First-principles data

| formula | space group | system | theory | remark | result | experiment |
|---|---|---|---|---|---|---|
| trigonal Sr2MgH6 | P-3m1 | Va_{H}⁰ center, 27-atom simulation cell | PBE0@PBE | - | calculated widest gap near the Fermi level 1.901 eV; calculated gap between filled and empty levels 1.803 eV; largest spin moment on one atom 0.036 μB | - |
| trigonal Sn2GeSi | P3m1 | - | DFT-PBEsol | without LO-TO splitting | top optical phonon 324 cm⁻¹ | - |
| rhombohedral FePd | R-3m | - | DFT-PBE | - | lattice constant a 2.727 Å; lattice constant c 13.04 Å; density 9.627 g/cm³; mean distance to the nearest neighbour 2.684 Å; shortest distance between two atoms 2.684 Å | - |
| orthorhombic Y3InN4 | Pmmm | Cu_{i}⁰ center, vs. pure elements, 32 atoms/cell | MACE-MPA-0 (machine-learned potential) | - | defect formation energy 3.7 eV | - |
| tetragonal Na2HgO2 | I4/mmm | Li_{i}⁰ center, vs. pure elements, 25 atoms/cell | PBE+D3(BJ) | doubtful: it includes the strain energy of another functional's geometry | defect formation energy -0.6 eV | - |
| lithium niobite (LiNbO2) | - | (11-20) surface plane, slab thickness = 4.3 Å | DFT (r2SCAN) | - | surface energy 2.4 J/m² | - |
| (11-20)-oriented hexagonal NiAg surface | P-6m2 | slab thickness = 5.4 Å | DFT (LDA) | doubtful: it includes the strain energy of another functional's geometry | surface energy 1.6 J/m² | - |
| (100)-oriented tetragonal KCdSb surface | P4/nmm | slab thickness = 11.9 Å | DFT-PBEsol | - | ionization potential 3.3 eV | - |
| tetragonal LiCu2VS4 | P-42m | - | DFT-PBEsol | - | energy of formation -0.8 eV per atom | - |
| TiSiC2 | P3m1 | (11-20) surface, 8.1 Å film | DFT-PBEsol | - | surface energy 2.1 J/m² | - |
| rock-salt BaTe | - | Sb_{Te} center, 1 out of 16 | DFT (r2SCAN) | - | net spin moment of the cell 1 μB | - |
| ZrTa2Si6 | C222 | neutral Ta vacancy, 36-atom cell | vdW-DF | - | density of states within about 0.4 eV of the Fermi level 0.300 states/eV per atom | - |
| (10-10)-oriented trigonal Ta2TiC3 surface | P-3m1 | slab thickness = 5.4 Å | DFT-PBEsol | - | density of states within about 0.2 eV of the Fermi level 0.619 states/eV per atom | - |
| cubic perovskite BaSnO3 | - | Va_{Ba}⁰ center, vs. pure elements, 35 atoms/cell | DFT-PBEsol | - | defect formation energy 9.1 eV | - |
| (110)-oriented ZB GaAs surface | - | slab thickness = 10.0 Å | DFT-PBE | doubtful: it includes the strain energy of another functional's geometry | surface energy 0.6 J/m² | surface energy 0.76 J/m² ((110) face, fracture surface energy) |
| tetragonal HfZrSi2O8 | I-4m2 | B_{Si} center (site 2 of 2), 1 out of 8 | HSE06@PBE | - | calculated widest gap near the Fermi level 5.502 eV; calculated gap between filled and empty levels 0.957 eV; net spin moment of the cell 1 μB; largest spin moment on one atom 0.128 μB | - |
| trigonal CoAuAl3 | P3m1 | - | PET-OMat-S (machine-learned potential) | - | elastic constant C44 72.41 GPa | - |
| rhombohedral Zr4CN3 | R-3m | Hf_{Zr} center (next to 3 C and 3 N), 1 out of 16 | r2SCAN+rVV10 | - | density of states within about 0.4 eV of the Fermi level 0.261 states/eV per atom | - |
| (110)-oriented tetragonal TiCoCuAl surface | P4mm | slab thickness = 4.0 Å | DFT-PBE | - | work function 4.3 eV | - |
| CoNiSi4 | C2/m | (100) surface, 12.3 Å film | DFT (LDA) | - | density of states within about 0.2 eV of the Fermi level 0.266 states/eV per atom | - |
| hexagonal AuCu | P-6m2 | - | DFT (r2SCAN) | doubtful | density of states within about 0.4 eV of the Fermi level 0.280 states/eV per atom | - |
| rhombohedral GaSbSe2Te | R3m | atomically thin sheet, 1-layer | DFT (LDA) | doubtful | electron affinity 5.5 eV | - |
| CaBe2CS | P3m1 | - | PET-OMat-S (machine-learned potential) | - | shear modulus (Hill average) 69.51 GPa; Young's modulus (Hill average) 166.9 GPa; elastic constant C11 195.9 GPa; elastic constant C12 44.65 GPa; elastic constant C13 39.94 GPa; elastic constant C33 194.3 GPa | - |
| Si7CGe6 | Cm | Ga substituting for Si (site 3 of 7), 14.3% Ga | LAK | - | density of states within about 0.4 eV of the Fermi level 0.132 states/eV per atom | - |